Calculated properties

formula & system & method & remark & result \\
\hline
GaP:C (F-43m, N_C = 7.7×10²⁰ cm⁻³, 3.12% of Ga sites) & periodic dopants in the neutral charge state, lattice vectors of the r2SCAN-relaxed undoped host & r²SCAN & not checked against measurements & mean Δa/a0 (free cell) -0.542 %; relative change in lattice parameter per unit dopant concentration -7.03 Å3; computed change in Eg due only to the lattice strain from the dopants -0.027 eV \\
GaSb:Hg (F-43m, N_Hg = 5.5×10²⁰ cm⁻³, 3.12% of Ga sites) & neutral dopants in a periodic supercell, undoped r2SCAN+rVV10 lattice parameters & r²SCAN & - & mean Δa/a0 (free cell) 0.151 %; relative change in lattice parameter per unit dopant concentration 2.76 Å3 \\
Ge (Fd-3m) with O on 0.781% of the Ge sites (3.4×10²⁰ cm⁻³) & periodic array of neutral dopants, at the undoped r2SCAN lattice, site symmetry mm2 & r²SCAN & another form is close in energy, and other methods may prefer it & mean Δa/a0 (free cell) -0.137 %; relative change in lattice parameter per unit dopant concentration -4.00 Å3 \\
β-Ga2O3 (C2/m) with Ta on 4.17% of the Ga sites (1.6×10²¹ cm⁻³) & periodic array of neutral dopants, site beside 6 O, at the undoped r2SCAN lattice, site symmetry m & r²SCAN & not checked against measurements & mean Δa/a0 (free cell) 0.684 %; fractional change in lattice parameter a upon cell relaxation 0.529 %; εb, dopant-induced strain along b with the cell relaxed 0.965 %; fractional change in the ab-layer spacing upon cell relaxation 0.556 %; relative change in lattice parameter per unit dopant concentration 4.31 Å3; computed change in Eg due only to the lattice strain from the dopants -0.162 eV \\
anatase TiO2 (I41/amd) doped with Si on 3.12% of the Ti sites (9.1×10²⁰ cm⁻³) & periodic dopants in the neutral charge state, lattice vectors of the r2SCAN-relaxed undoped host & r²SCAN & not checked against measurements & mean Δa/a0 (free cell) -0.264 %; c-axis lattice strain upon cell relaxation -0.283 %; stress-free strain perpendicular to c -0.255 %; relative change in lattice parameter per unit dopant concentration -2.89 Å3; computed change in Eg due only to the lattice strain from the dopants 0.009 eV \\
2H-WS2:Hf (P63/mmc, [Hf] = 7.7×10²⁰ cm⁻³, 4.17% of W sites) & layered bulk crystal, periodically repeated neutral dopants, lattice parameters fixed at the undoped r2SCAN+rVV10 values & r²SCAN+rVV10 & not checked against measurements & mean Δa/a0 (free cell) 0.085 %; c-axis lattice strain upon cell relaxation -0.972 %; stress-free strain perpendicular to c 0.613 %; relative change in lattice parameter per unit dopant concentration 1.10 Å3; computed change in Eg due only to the lattice strain from the dopants -0.058 eV \\
GaAs (F-43m) with Hf on 3.12% of the Ga sites (6.9×10²⁰ cm⁻³) & periodic array of neutral dopants, at the undoped r2SCAN lattice & r²SCAN & rough, as the carriers share unlike valleys & mean Δa/a0 (free cell) 0.307 %; relative change in lattice parameter per unit dopant concentration 4.48 Å3 \\
2H-WSe2 (P63/mmc) with Ti on 12.5% of the W sites (2.0×10²¹ cm⁻³) & bulk layered crystal, periodic array of neutral dopants, at the undoped r2SCAN+rVV10 lattice & r²SCAN+rVV10 & not checked against measurements & mean Δa/a0 (free cell) 0.157 %; c-axis lattice strain upon cell relaxation -1.060 %; stress-free strain perpendicular to c 0.766 %; relative change in lattice parameter per unit dopant concentration 0.78 Å3; computed change in Eg due only to the lattice strain from the dopants -0.058 eV \\
crystalline GaAlAs2 (P-4m2) with 3.4×10²⁰ cm⁻³ of C impurities at 3.12% Ga-site occupancy & atomically ordered alloy, neutral dopants on a regular lattice, r2SCAN cell of the dopant-free crystal & r²SCAN & not checked against measurements & mean Δa/a0 (free cell) -0.220 %; c-axis lattice strain upon cell relaxation -0.231 %; stress-free strain perpendicular to c -0.215 %; relative change in lattice parameter per unit dopant concentration -6.44 Å3; computed change in Eg due only to the lattice strain from the dopants 0.021 eV \\
Zn2SnO4 (P4122) with Hf on 12.5% of the Sn sites (1.5×10²¹ cm⁻³) & periodic array of neutral dopants, at the undoped r2SCAN lattice & r²SCAN & not checked against measurements & mean Δa/a0 (free cell) 0.025 %; c-axis lattice strain upon cell relaxation -0.017 %; stress-free strain perpendicular to c 0.046 %; relative change in lattice parameter per unit dopant concentration 0.16 Å3; computed change in Eg due only to the lattice strain from the dopants -0.002 eV \\
crystalline InAlP2 (P-4m2) with 3.4×10²⁰ cm⁻³ of Ge impurities at 3.12% In-site occupancy & atomically ordered alloy, neutral dopants on a regular lattice, r2SCAN cell of the dopant-free crystal & r²SCAN & not checked against measurements & mean Δa/a0 (free cell) -0.069 %; c-axis lattice strain upon cell relaxation -0.011 %; stress-free strain perpendicular to c -0.097 %; relative change in lattice parameter per unit dopant concentration -2.01 Å3; computed change in Eg due only to the lattice strain from the dopants -0.007 eV \\
R3m phase of InGaZnO4 with hydrogen impurities occupying 1% of the oxygen lattice sites (4.9×10²⁰ per cm³) & crystal with Ga and Zn in separate layers, periodic array of neutral dopants, site beside 1 Ga and 3 Zn, at the undoped r2SCAN lattice & r²SCAN & not checked against measurements & mean Δa/a0 (free cell) 0.058 %; c-axis lattice strain upon cell relaxation 0.237 %; stress-free strain perpendicular to c -0.031 %; relative change in lattice parameter per unit dopant concentration 1.18 Å3; computed change in Eg due only to the lattice strain from the dopants -0.011 eV \\
selenium-doped c-BN (F-43m) (Se on 3.12% of N sites, 2.7×10²¹ Se atoms per cm³) & periodic dopants in the neutral charge state, lattice vectors of the r2SCAN-relaxed undoped host & r²SCAN & not checked against measurements & mean Δa/a0 (free cell) 1.211 %; relative change in lattice parameter per unit dopant concentration 4.56 Å3; computed change in Eg due only to the lattice strain from the dopants -0.048 eV \\
Zn2SnO4 (P4122) with 25% W substitution for Sn (3.1×10²¹ cm⁻³) & periodic dopants in the neutral charge state, lattice vectors of the r2SCAN-relaxed undoped host & r²SCAN & not checked against measurements & mean Δa/a0 (free cell) -0.055 %; c-axis lattice strain upon cell relaxation 0.382 %; stress-free strain perpendicular to c -0.273 %; relative change in lattice parameter per unit dopant concentration -0.18 Å3; computed change in Eg due only to the lattice strain from the dopants -0.007 eV \\
MgZnO2 (Pmc21) with 6.25% of the Mg sites occupied by Ga (1.3×10²¹ cm⁻³) & atomically ordered alloy, neutral dopants on a regular lattice, r2SCAN cell of the dopant-free crystal & r²SCAN & not checked against measurements & mean Δa/a0 (free cell) 0.166 %; fractional change in lattice parameter a upon cell relaxation 0.048 %; εb, dopant-induced strain along b with the cell relaxed 0.084 %; c-axis lattice strain upon cell relaxation 0.365 %; relative change in lattice parameter per unit dopant concentration 1.25 Å3; computed change in Eg due only to the lattice strain from the dopants -0.020 eV \\
hydrogen-doped c-SrTiO3 (Pm-3m) (H on 2.08% of O sites, 1.0×10²¹ H atoms per cm³) & periodic dopants in the neutral charge state, lattice vectors of the r2SCAN-relaxed undoped host & r²SCAN & not checked against measurements & mean Δa/a0 (free cell) 0.030 %; relative change in lattice parameter per unit dopant concentration 0.29 Å3; computed change in Eg due only to the lattice strain from the dopants -0.002 eV \\